Simulation summary

Task: estimate the MACE-MPA-0 (machine-learned potential) result for Hf2Ni3Si4 (space group #164).
Answer: Voigt–Reuss–Hill shear modulus 42.20 GPa, E_Hill 115.1 GPa, second-order elastic constant C11 190.9 GPa, second-order elastic constant C12 92.27 GPa, second-order elastic constant C13 121.8 GPa and second-order elastic constant C33 228.1 GPa

Q: What does PET-OMat-S (machine-learned potential) give for Ni4Co4Si3Ge (space group Pm)?
A: The Voigt–Reuss–Hill shear modulus is 78.86 GPa, the E_Hill is 209.1 GPa, the ν_VRH is 0.326, the longitudinal acoustic velocity (polycrystalline average) is 6.224 km s⁻¹, the transverse sound velocity v_t of the polycrystalline aggregate is 3.165 km s⁻¹ and the elastic Debye temperature θ_D is 474.4 K.

Q: What does PET-OMat-S (machine-learned potential) give for TaIr2Al5 (space group #139) (lattice fixed to that of TaCo2Al5)?
A: The Voigt–Reuss–Hill shear modulus is 112.3 GPa, the E_Hill is 289.3 GPa, the second-order elastic constant C11 is 348.1 GPa, the second-order elastic constant C12 is 185.0 GPa, the second-order elastic constant C13 is 178.0 GPa and the second-order elastic constant C33 is 284.8 GPa.

Q: What does PET-OMat-S (machine-learned potential) give for SnNi3S4 (space group #215)?
A: The Voigt–Reuss–Hill shear modulus is 17.54 GPa, the E_Hill is 46.11 GPa, the second-order elastic constant C11 is 71.27 GPa, the second-order elastic constant C12 is 26.58 GPa, the second-order elastic constant C44 is 14.90 GPa and the ν_VRH is 0.315.

Task: estimate the PET-MAD-S 1.6 (machine-learned potential) result for Cu2HgGeSe3Te (space group #8).
Answer: Voigt–Reuss–Hill shear modulus 21.54 GPa, E_Hill 57.33 GPa, ν_VRH 0.331, longitudinal acoustic velocity (polycrystalline average) 3.631 km s⁻¹, transverse sound velocity v_t of the polycrystalline aggregate 1.826 km s⁻¹ and elastic Debye temperature θ_D 209.7 K

Task: estimate the Stillinger-Weber (force field) result for Cd2Zn2S3Te (space group #160).
Answer: Voigt–Reuss–Hill shear modulus 32.99 GPa, E_Hill 87.57 GPa, second-order elastic constant C11 146.2 GPa, second-order elastic constant C12 66.17 GPa, second-order elastic constant C13 55.33 GPa and second-order elastic constant C33 119.7 GPa

Q: What does MACE-MPA-0 (machine-learned potential) give for RhCu5Ir3 (space group #44)?
A: The Voigt–Reuss–Hill shear modulus is 65.16 GPa, the E_Hill is 176.0 GPa, the ν_VRH is 0.350, the longitudinal acoustic velocity (polycrystalline average) is 4.495 km s⁻¹, the transverse sound velocity v_t of the polycrystalline aggregate is 2.157 km s⁻¹ and the elastic Debye temperature θ_D is 306.0 K.

Task: estimate the MACE-MPA-0 (machine-learned potential) result for Ga3Ge2 (space group #166) (remark: doubtful: it relaxed to a cell whose proportions differ from the given one's by over 8%).
Answer: Voigt–Reuss–Hill shear modulus 11.14 GPa, E_Hill 30.64 GPa, second-order elastic constant C11 65.85 GPa, second-order elastic constant C12 31.31 GPa, second-order elastic constant C13 38.05 GPa and second-order elastic constant C33 38.84 GPa

Q: What does SevenNet-l3i5 (machine-learned potential) give for Cu2CdSiSeS3 (space group #1)?
A: The Voigt–Reuss–Hill shear modulus is 22.17 GPa, the E_Hill is 59.84 GPa, the ν_VRH is 0.350, the longitudinal acoustic velocity (polycrystalline average) is 4.628 km s⁻¹, the transverse sound velocity v_t of the polycrystalline aggregate is 2.223 km s⁻¹ and the elastic Debye temperature θ_D is 271.9 K.

Task: estimate the PET-MAD-S 1.6 (machine-learned potential) result for Ir6CdAl5 (space group #65).
Answer: Voigt–Reuss–Hill shear modulus 119.4 GPa, E_Hill 301.2 GPa, ν_VRH 0.262, longitudinal acoustic velocity (polycrystalline average) 5.173 km s⁻¹, transverse sound velocity v_t of the polycrystalline aggregate 2.939 km s⁻¹ and elastic Debye temperature θ_D 403.4 K

Task: estimate the DFT (r2SCAN) result for K2LiAs (space group #63).
Answer: Voigt–Reuss–Hill shear modulus 10.18 GPa, E_Hill 25.78 GPa, ν_VRH 0.266, longitudinal acoustic velocity (polycrystalline average) 3.814 km s⁻¹ and transverse sound velocity v_t of the polycrystalline aggregate 2.155 km s⁻¹

Task: estimate the MACE-MPA-0 (machine-learned potential) result for ZrTaV6 (space group #38) (lattice fixed to that of ZrTaNb6) (remark: doubtful: a control may not isolate what it is meant to, or may not be quite as described).
Answer: Voigt–Reuss–Hill shear modulus 23.19 GPa and E_Hill 61.73 GPa